DFT results

At the PET-MAD-S 1.6 (machine-learned potential) level, ordered Ge0.5Si0.5O2 [Pc, No. 7] shows a mean atomic volume of 15.1 Å³ per atom.
At the PBE level, the neutral Te_Pt defect in NiPtTe2 [P-3m1, No. 164] (36-atom supercell) shows a DOS within ~0.4 eV of E_F of 0.621 states/eV per atom.
According to PBEsol+D3, ordered Mg0.25Cd0.75S(010) surface [P21/m, No. 11] (film 3.8 angstroms in thickness) has an EA of 4.09 eV.
At the LDA level, a nanosheet of tin monoxide [Pmn21, No. 31] (number of layers: 2) shows a m_e* of 0.44 mₑ.
According to PBE, AlAsGaN(11-20) surface [P3m1, No. 156] (film 3.6 angstroms in thickness) has an EA of 3.30 eV.
According to WC, the I_Te defect (3-fold site) in a sheet of GeIn2Te4 (site fraction 1/16) has a DOS within ~0.4 eV of E_F of 0.242 states/eV per atom.
According to PBE+D3(BJ), Bi2Sb6Se5STe6 [Pm] has a mean Se–neighbor distance (3 nearest neighbors) of 2.906 Å and a mean S–neighbor distance (3 nearest neighbors) of 2.698 Å.
At the PBEsol level, FeSi-type RhSn(001) surface (film 10.2 angstroms in thickness) (remark: doubtful: it includes the strain energy of another functional's geometry) shows a surface energy γ of 1.21 J/m^2.
According to PBE, MgCdZn2O4 [R3m] (under +0.75% of biaxial strain in the (0001) plane (on the ordered crystal's own axes)) has a cell parameter a of 3.364 Å and a lattice constant c of 33.06 Å.
At the PBE+D3(BJ) level, the neutral V_Te defect (site 3 of 3) in ordered HfSe0.5Te1.5 [P3m1, No. 156] (24-site supercell, all Δμ = 0 relative to the elemental phases) shows a defect formation enthalpy ΔH_f of 1.32 eV.
According to PBE, Ag3KSe2(100) surface [C2/m, No. 12] (film 15.1 angstroms in thickness) has an ionization potential (IP) of 4.06 eV.
According to PBEsol, Ca2GaSn(010) surface [Amm2, No. 38] (film 4.5 angstroms in thickness) has a workfunction of 2.14 eV.
At the PBEsol level, AlGaIn2O6 [R3, No. 146] shows a ρ_calc of 6.180 g/cc, a mean nearest-neighbour distance of 1.987 Å, a cell parameter a of 5.294 Å, a lattice constant c of 14.03 Å, a mean Al–neighbor distance (6 nearest neighbors) of 1.957 Å and a mean Ga–neighbor distance (6 nearest neighbors) of 2.006 Å.
At the PBE level, dhcp cobalt(0001) surface (film 4.0 angstroms in thickness) shows a DOS within ~0.2 eV of E_F of 0.817 states/eV per atom, a spin polarization near the Fermi level of -61.24 % and a maximum spin magnetic moment on a single atom of 1.723 μ_B.
At the r2SCAN level, the neutral V_O defect (site 2 of 3) in Ruddlesden–Popper Ba3O7Zr2 (24-atom supercell) (remark: doubtful) shows a net magnetic moment of the simulation cell (spin only) of 0.000 μ_B.
At the MACE-MPA-0+D3(BJ) (machine-learned potential) level, the neutral V_Nb defect (site 1 of 2) in LaNb2O8Sc [I-4, No. 82] (24-site supercell, all Δμ = 0 relative to the elemental phases) shows a defect formation enthalpy ΔH_f of 12.00 eV.
According to LDA, 3C-silicon carbide(110) surface (15.5-Å-thick slab passivated with hydrogen) has an EA of 3.58 eV.
According to rev-vdW-DF2, a nanosheet of HfO3Sn [R-3, No. 148] (number of layers: 2) has a cleavage energy E_cl of 0.19 J/m^2.
At the LDA level, I substituting for S in antifluorite Rb2S [Fm-3m] (25% I) (remark: doubtful) shows a net magnetic moment of the simulation cell (spin only) of 0.407 μ_B and a maximum spin magnetic moment on a single atom of 0.041 μ_B.
According to PBE, LiCo3Fe3Si2Ge2 [R3m] has a net magnetic moment μ of 0.53 Bohr magnetons per atom.
According to PBE, the Cu_Hg defect (next to 3 Se and 1 Te) in ordered HgSe0.5Te0.5 [R3m, No. 160] (site fraction 1/14) has a substitutional energy of 0.49 eV.
At the PET-MAD-S 1.6 (machine-learned potential) level, AlAsInP(11-20) surface [R3m, No. 160] (film 8.2 angstroms in thickness) shows a surface energy γ of 0.70 J/m^2.
According to PBEsol, GeInO7ScSi [P1, No. 1] has a direction-averaged hole mass m_h (harmonic mean) of 2.012 mₑ and an E_mix (ref. In2GeSiO7 and Sc2GeSiO7, both Cm) of 2.440 meV per atom.
According to PBEsol, NbO8Ta2V [C222, No. 21] has a net magnetic moment μ of 0.29 Bohr magnetons per atom.
At the r2SCAN level, the Nb_Ta defect in CNTaTi [R3m, No. 160] (site fraction 1/7) shows a cell parameter a of 3.081 Å, a lattice constant c of 15.19 Å, a mean dopant–neighbour distance over the 6 closest atoms of 2.219 Å and an atomic volume change ΔΩ/Ω_0 of 0.053 %.
At the PET-OMat-S (machine-learned potential) level, AsPTa(100) surface [C2/m, No. 12] (film 15.9 angstroms in thickness) shows a surface energy γ of 1.31 J/m^2.
According to PBE, α-rhodium(III) oxide(0001) surface (film 6.9 angstroms in thickness) has an EA of 4.55 eV.
At the PBEsol+D3 level, C3GeSi3Sn(11-20) surface [P3m1, No. 156] (film 5.1 angstroms in thickness) shows a workfunction of 4.74 eV.
According to LAK, a nanosheet of ordered Hf0.8Zr0.2Se2 [C2/m, No. 12] (number of layers: 2) has a calculated minimum direct band gap of 1.043 eV.
According to PBEsol, Nb substituting for V in Ta2V3Mn [R-3m] (1 in 12) has a substitutional energy of 0.77 eV.
At the rigid-ion Morse (force field) level, MgO6Si2Zn [R3, No. 146] shows a polycrystalline shear modulus in the Voigt-Reuss-Hill approximation of 73.38 GPa, a Hill-averaged Young's modulus of 197.7 GPa, a Γ-point frequency of the computational cell's topmost phonon branch of 918.5 1/cm, an E_mix (ref. ZnSiO3 and MgSiO3, both R32) of -0.184 meV per atom, a Hill-averaged Poisson ratio of 0.347 and a v_L (polycrystal) of 8.395 km s⁻¹.
According to PBEsol, D019 ZrNi3 [P63/mmc] has a DOS within ~0.4 eV of E_F of 0.350 states/eV per atom.